Simulation summary

We ran rev-vdW-DF2 with spin-orbit coupling on a 4-layer GaSe slab stacked AbbA BaaB AbbA BaaB from bottom to top (registry given bottom first, anions in caps) (remark: not checked against measurements) and found that its proportion of the conduction-band-edge state localised in layer 1 from the bottom is 21 %, its proportion of the conduction-band-edge state localised in layer 2 from the bottom is 29 %, its proportion of the conduction-band-edge state localised in layer 3 from the bottom is 29 % and its proportion of the conduction-band-edge state localised in layer 4 from the bottom is 21 %.